Relaxed structures from a DFT study of In on P's site near the interface of Al2O3 on In-terminated InP(001)

They can include metastable forms and reference structures, such as a clean host or a free molecule. Learned potentials proposed many of the starting structures, and made any amorphous part.

A periodic cell (Al116H4In113O196P95, charge +3, net moment 1 μB), relaxed in HSE06:
524
Lattice="11.8136 11.8136 0 -11.8136 11.8136 0 0.3338 0.4991 31.6408" pbc="T T T"
O -4.264 10.573 -0.001
O 7.525 10.556 0.027
In -11.341 11.833 0.036
In 0.398 11.948 0.013
In -5.378 5.643 0.054
In 2.643 3.238 0.158
In -0.267 6.165 0.153
In -2.805 14.84 0.225
In 2.685 15.072 0.22
In -0.235 17.993 0.151
In -5.827 11.849 0.349
In 5.883 11.742 0.41
In -2.987 9.11 0.645
In 8.824 9.093 0.644
In -8.861 9.068 0.974
In 2.874 9.143 0.986
P 4.553 4.602 1.422
P 4.457 16.53 1.531
P 7.36 13.495 1.583
P -1.323 10.702 1.716
P 10.524 10.664 1.712
P -4.423 13.513 1.675
P -1.512 16.432 1.733
P 1.537 1.588 1.781
P -4.487 7.409 1.78
P 1.331 7.407 1.847
P 7.3 7.394 1.753
P 1.468 13.479 1.798
P 1.384 19.195 1.814
P -7.282 10.634 2.042
P -1.227 4.821 2.138
P 4.469 10.609 2.123
In -0.464 2.561 2.823
In 3.377 6.114 3.013
In 8.841 11.943 3.104
In -5.888 15.031 3.119
In 5.851 15.059 3.072
In -2.882 12.053 3.178
In -0.014 14.966 3.211
In 3.045 17.861 3.229
In -0.027 20.858 3.214
In 5.97 8.927 3.32
In -5.846 8.957 3.328
In -0.075 9.176 3.269
In -2.964 17.872 3.252
In -3.014 6.152 3.404
In -8.889 12.029 3.42
In 2.893 12.159 3.403
In 0.739 5.355 3.815
P 7.436 10.504 4.68
P -4.387 10.577 4.677
P -1.492 13.533 4.731
P -7.333 13.572 4.696
P 4.516 13.582 4.715
P -4.449 16.412 4.721
P 1.522 16.41 4.686
P 7.309 16.415 4.723
P -1.473 19.371 4.702
P -7.406 7.571 4.764
P 4.413 7.561 4.788
P -1.558 7.733 4.793
P -10.348 10.472 4.76
P 1.466 10.555 4.773
P 10.198 13.401 4.779
In -5.92 6.11 6.236
In 5.965 6.104 6.209
In 2.932 9.098 6.235
In 8.91 9.055 6.194
In -5.859 12.022 6.186
In 5.948 12.02 6.157
In 11.798 11.957 6.186
In -0.018 12.063 6.218
In -2.951 14.975 6.224
In 2.991 14.996 6.217
In 8.79 14.998 6.216
In 0.051 17.912 6.162
In -8.849 9.051 6.258
In -3 9.195 6.294
In -0.139 6.29 6.366
In -8.583 14.772 6.487
P 1.429 1.691 7.667
P -1.519 4.643 7.692
P 4.462 4.71 7.743
P -4.443 7.622 7.686
P 1.482 7.641 7.741
P 7.408 7.609 7.673
P 10.343 10.534 7.7
P -7.37 10.578 7.67
P -1.468 10.607 7.732
P 4.461 10.559 7.655
P -4.428 13.508 7.7
P 1.505 13.513 7.672
P 7.388 13.479 7.695
P -1.449 16.464 7.657
P 4.439 16.46 7.714
P 1.48 19.39 7.694
In -2.905 17.95 9.144
In -0.01 3.201 9.187
In -2.97 6.162 9.185
In 2.941 6.152 9.221
In -5.91 9.096 9.181
In -0.012 9.127 9.214
In 5.926 9.087 9.155
In -8.851 12.024 9.179
In 2.978 12.038 9.152
In 8.878 12.023 9.178
In -2.942 12.064 9.213
In -5.859 14.993 9.213
In 0.026 14.993 9.154
In 5.921 14.982 9.174
In 2.968 17.936 9.181
In 0.012 20.872 9.17
P 4.468 7.601 10.643
P 7.404 10.546 10.638
P -4.419 10.56 10.646
P 1.489 10.591 10.647
P -7.384 13.529 10.632
P 4.444 13.513 10.635
P 10.361 13.504 10.641
P -4.386 16.501 10.637
P 1.477 16.482 10.64
P 7.396 16.476 10.638
P 4.453 19.405 10.645
P 1.463 22.381 10.632
P 1.462 4.675 10.651
P -1.462 7.605 10.654
P -1.437 13.528 10.654
P -1.449 19.405 10.653
In 2.956 3.201 12.107
In -2.945 9.079 12.128
In 2.945 9.066 12.078
In 8.88 9.066 12.117
In -5.866 12.074 12.11
In 5.956 12.066 12.103
In -2.898 15.03 12.111
In 2.963 15.009 12.092
In 8.902 15.022 12.101
In 2.94 20.874 12.074
In 0.006 6.148 12.172
In 5.961 6.148 12.151
In 0.019 12.049 12.167
In 11.826 12.037 12.162
In 0.026 17.945 12.16
In 5.951 17.956 12.152
P -7.38 10.545 13.476
P 4.445 10.541 13.479
P 1.471 1.77 13.59
P -1.446 4.641 13.631
P 4.457 4.651 13.575
P -4.349 7.581 13.643
P 1.493 7.637 13.624
P 7.471 7.582 13.644
P 10.32 10.545 13.607
P -1.491 10.551 13.608
P -4.382 13.576 13.559
P 1.484 13.586 13.594
P 7.436 13.566 13.561
P -1.434 16.459 13.637
P 4.457 16.455 13.577
P 1.493 19.448 13.623
In -8.804 12.06 14.918
In 3.016 12.056 14.919
In 2.981 6.114 15.047
In -5.852 9.171 14.966
In 5.967 9.169 14.971
In 2.986 17.926 15.043
In -0.066 9.043 15.117
In -2.925 12.105 15.061
In 8.891 12.1 15.063
In -5.892 14.991 15.068
In 5.927 14.986 15.068
In -0.065 20.851 15.113
In 0.006 3.197 15.173
In -2.883 6.076 15.174
In 0.016 15.007 15.172
In -2.878 17.888 15.173
P 4.587 7.583 16.433
P 1.39 10.743 16.377
P -7.186 13.282 16.445
P 4.637 13.275 16.447
P 4.588 19.398 16.431
P 1.384 22.558 16.375
P -4.557 10.766 16.464
P 7.261 10.764 16.47
P 1.544 4.695 16.59
P -1.429 13.462 16.635
P 10.381 13.463 16.639
P -4.408 16.392 16.629
P 7.406 16.391 16.633
P 1.557 16.502 16.587
P -1.338 7.455 16.728
P -1.335 19.266 16.727
In 2.942 9.108 17.443
In 2.941 20.924 17.436
In -3.022 9.114 17.541
In 8.797 9.112 17.541
In -8.781 14.745 17.652
In 3.047 14.742 17.654
In -5.513 6.441 17.96
In 6.303 6.439 17.957
In -2.997 14.793 18.146
In 0.301 0.454 18.169
In 0.302 12.265 18.17
In 8.81 14.79 18.155
O 1.473 7.942 18.369
In 0.455 17.972 18.436
O 1.474 19.753 18.361
In 0.449 6.166 18.454
In -5.776 12.154 18.458
In 6.038 12.153 18.465
O -4.542 8.109 18.604
O 7.276 8.107 18.6
O 1.489 2.036 18.779
O 1.497 13.845 18.768
O -4.051 13.206 19.137
O 7.758 13.205 19.154
O -7.4 15.123 19.15
O 4.43 15.11 19.155
H -2.231 4.039 19.277
O -9.142 10.126 19.296
O 2.68 10.123 19.304
H -2.226 15.863 19.262
O -3.195 10.214 19.364
O 8.618 10.211 19.367
O 3.372 5.989 19.672
O -7.507 12.485 19.744
O 3.381 17.786 19.66
Al 1.298 20.798 19.747
Al 1.302 8.989 19.756
O -6.187 10.25 19.814
O 5.629 10.247 19.817
O 4.313 12.479 19.761
O 0.677 4.602 19.908
Al -4.689 9.289 19.928
Al 7.125 9.286 19.924
O 0.686 16.411 19.892
Al 4.578 4.811 19.993
O -0.399 9.344 20.02
Al 4.589 16.613 19.996
O -5.76 17.628 19.957
O 6.064 17.617 19.958
O -0.405 21.155 20.01
O -0.305 11.788 20.083
O 11.502 11.788 20.082
Al 1.1 2.924 20.239
Al 1.106 14.731 20.227
Al -1.727 10.646 20.331
Al 10.083 10.644 20.331
Al -7.853 10.835 20.308
Al 3.966 10.829 20.32
O -0.111 6.946 20.636
O -0.108 18.757 20.628
Al -7.46 14.037 20.732
Al 4.361 14.029 20.744
Al -3.866 13.22 20.947
O -0.422 2.464 21.014
Al 7.946 13.219 20.965
O -0.418 14.276 20.993
Al 3.069 6.802 21.141
O 2.251 8.32 21.106
O -5.584 13.977 21.114
O 6.234 13.969 21.142
Al 3.07 18.605 21.125
O 2.258 20.128 21.089
O 2.575 2.936 21.227
O 2.579 14.737 21.218
O -2.306 12.256 21.336
O 9.506 12.255 21.347
Al 0.422 5.499 21.395
O -4.676 8.221 21.398
O 7.14 8.225 21.393
Al 0.426 17.306 21.377
Al -5.629 6.695 21.522
Al 6.182 6.703 21.523
Al -0.868 8.338 21.513
Al -0.87 20.147 21.503
O -2.27 9.548 21.629
O -7.073 15.82 21.578
O 4.743 15.81 21.583
O -2.265 21.368 21.639
O -3.3 14.867 21.675
O 8.512 14.864 21.698
Al -0.465 12.608 21.79
Al 11.344 12.601 21.78
O 3.163 10.644 21.984
O -8.658 10.652 21.972
Al -1.577 3.255 22.133
O 2.091 5.648 22.134
O 4.526 6.918 22.141
O -4.53 11.949 22.134
Al -1.575 15.059 22.114
Al -5.139 15.478 22.099
Al 6.679 15.472 22.123
O 2.091 17.453 22.122
O 4.523 18.71 22.126
O 7.291 11.951 22.167
O -7.565 12.985 22.329
O -0.911 4.884 22.4
O 4.256 12.979 22.352
O -0.904 16.689 22.386
O -10.608 12.714 22.539
O 1.214 12.705 22.542
O -4.899 17.244 22.533
O 6.909 17.241 22.546
Al 3.051 4.077 22.586
Al 2.141 9.255 22.624
Al 3.04 15.875 22.579
O -1.987 19.193 22.636
Al 2.15 21.066 22.605
O -1.979 7.384 22.651
Al -3.371 8.562 22.696
Al 8.44 8.564 22.696
O 0.325 9.05 22.69
O 0.332 20.861 22.67
Al -5.884 12.893 22.777
Al 5.934 12.888 22.809
Al -2.888 11.503 23.005
Al 8.93 11.496 23.02
Al -8.987 12.142 22.978
Al 2.829 12.131 22.99
O -0.995 11.462 23.217
O 10.823 11.465 23.222
O -0.873 14.095 23.431
O -0.886 2.31 23.466
O -5.33 14.491 23.551
O 6.499 14.482 23.583
Al -1.573 17.822 23.624
Al -1.574 6.017 23.651
O 1.577 15.524 23.748
O 1.587 3.724 23.763
O 4.132 4.777 23.849
O 2.872 8.108 23.793
O 4.121 16.563 23.847
O 2.885 19.919 23.766
Al 0.987 2.044 23.933
Al 3.802 6.578 23.939
O -3.301 9.972 23.879
O 8.504 9.965 23.89
Al 0.993 13.839 23.946
Al 3.793 18.37 23.924
Al -0.058 10.224 23.977
Al -0.05 22.028 23.957
O -4.235 7.696 24.064
O 7.563 7.691 24.052
Al -4.571 5.988 24.23
O 1.773 10.337 24.232
O -3.037 12.911 24.16
O 8.788 12.887 24.211
Al -4.526 17.788 24.211
O 1.775 22.142 24.222
O -2.877 16.979 24.432
O -2.889 5.173 24.453
O -9.068 13.069 24.521
O 2.746 13.055 24.532
O -0.094 6.354 24.587
O -5.728 12.263 24.553
O 6.102 12.254 24.598
O -0.118 18.179 24.577
Al 7.288 13.541 24.82
Al -4.537 13.553 24.782
Al 1.141 16.904 24.834
Al 1.177 5.096 24.867
O 5.239 6.81 24.943
O 5.276 18.609 24.875
Al -1.566 13.428 25.082
Al 10.249 13.435 25.114
Al 2.395 8.99 25.25
Al 2.399 20.783 25.227
Al 8.146 8.937 25.321
Al -3.638 8.953 25.315
O 2.578 17.752 25.349
O 0.216 1.434 25.407
O 2.618 5.926 25.406
O -0.82 9.554 25.414
O 0.212 13.234 25.412
Al -6.808 16.531 25.396
Al 4.997 16.47 25.378
O -5.042 16.603 25.418
O 6.759 16.571 25.418
O -0.833 21.357 25.384
O -5.468 9.589 25.621
O 6.331 9.582 25.66
O -2.352 7.569 25.754
O -2.388 19.383 25.783
Al -3.341 4.106 25.888
Al -0.428 7.766 25.867
Al -3.332 15.914 25.889
Al -0.448 19.574 25.868
O -1.657 3.287 26.011
Al -6.394 8.154 26.022
Al -5.815 11.273 26.006
Al -8.16 13.314 26.022
Al 3.623 13.284 26.049
O -1.654 15.106 25.951
Al 5.389 8.159 26.097
Al 6.011 11.269 26.056
O -7.273 14.906 26.123
O 4.529 14.87 26.124
O -4.056 14.292 26.257
O 7.778 14.286 26.302
O 3.745 20.56 26.331
O 1.257 8.315 26.382
O 3.726 8.801 26.371
O 0.984 16.118 26.433
O 1.253 20.143 26.372
O 1.027 4.293 26.462
O -2.114 12.244 26.486
O 9.702 12.258 26.575
O -7.306 11.895 26.708
Al 10.281 10.471 26.849
O 4.526 11.905 26.754
O -3.194 9.666 26.942
O 8.607 9.694 26.932
Al -1.533 10.492 26.893
Al 0.764 0.96 26.961
Al 0.688 12.806 27.014
O 4.456 17.227 27.015
Al 2.63 5.121 27.134
O 4.514 5.412 27.09
Al 2.582 16.928 27.078
Al -0.39 3.544 27.216
O -0.67 6.501 27.172
Al -2.419 6.594 27.204
O 0.223 11.18 27.248
Al -0.453 15.405 27.224
O -0.681 18.334 27.182
Al -2.437 18.403 27.238
O 0.267 22.972 27.188
O -5.258 7.522 27.301
O 6.585 7.535 27.335
O -9.451 13.336 27.279
O 2.329 13.303 27.299
O -3.182 5.031 27.417
O -4.962 12.07 27.372
O 6.87 12.057 27.449
O -3.131 16.812 27.438
Al -3.436 13.017 27.56
Al 8.352 13.063 27.637
Al 2.646 19.924 27.73
Al 2.613 8.14 27.765
Al -7.011 15.534 27.883
Al 4.73 15.549 27.868
O -0.292 1.938 28.032
O 1.981 6.455 28.128
O -0.344 13.819 28.055
O 1.988 18.269 28.082
Al 5.59 6.36 28.323
Al -3.995 8.744 28.309
Al 7.828 8.775 28.315
O 2.998 15.668 28.345
Al 5.501 18.217 28.292
O -0.909 21.136 28.314
O 3.055 3.856 28.394
O -0.923 9.34 28.406
Al 0.327 6.08 28.52
Al -6.497 12.297 28.474
Al 5.303 12.324 28.516
Al 0.34 17.937 28.524
O 4.227 7.697 28.554
O -6.978 13.973 28.604
O 4.81 13.999 28.619
O -5.593 16.437 28.631
O 6.075 16.523 28.631
O 4.216 19.508 28.571
O -2.879 7.356 28.673
O -3.094 14.417 28.734
O -2.876 19.201 28.702
Al 0.483 22.09 28.665
O -0.18 4.39 28.797
Al 0.386 10.4 28.791
O -0.166 16.26 28.801
O 2.082 21.347 28.814
O 2 9.575 28.852
Al -8.797 13.809 28.917
Al 2.993 13.815 28.918
O 8.316 14.547 28.904
Al -3.868 15.988 28.894
Al 7.779 16.229 28.864
O -5.371 9.722 28.957
O 6.45 9.712 29.035
O -2.771 12.005 29.018
O 9.07 12.178 29.148
O -8.177 12.004 29.286
O 3.647 12.01 29.323
Al 10.702 12.82 29.331
Al -1.391 13.081 29.367
Al -1.663 8.285 29.684
Al -6.526 8.601 29.657
Al 5.257 8.588 29.678
Al -1.633 20.133 29.662
O -0.234 7.037 29.802
O -3.107 9.431 29.85
O 8.776 9.533 29.789
Al -4.047 10.98 29.844
O -0.156 18.954 29.788
O 0.009 23.372 29.838
Al -8.756 10.539 29.945
Al 7.757 11.007 29.873
O -0.157 11.751 29.868
O -5.472 12.145 29.95
O 6.091 7.05 30.001
O -5.695 7.076 29.989
Al 3.015 10.552 29.954
O 6.348 12.182 29.993
O 1.664 2.14 30.126
O 1.69 13.989 30.139
Al 0.486 15.286 30.149
Al 0.421 3.407 30.156
O -1.014 2.316 30.622
O -3.756 4.799 30.608
O -3.655 16.553 30.609
O -7.572 9.465 30.716
O 4.185 9.453 30.732
O -0.976 14.289 30.727
H -7.632 14.729 30.847
H 4.227 14.819 30.856
In 8.727 14.619 30.999
O 1.129 4.64 31.23
O 1.212 16.524 31.193
O -9.678 10.811 31.406
O 2.053 10.852 31.393
O -1.414 20.048 31.45
O -1.391 8.228 31.477
In -4.957 17.92 31.635
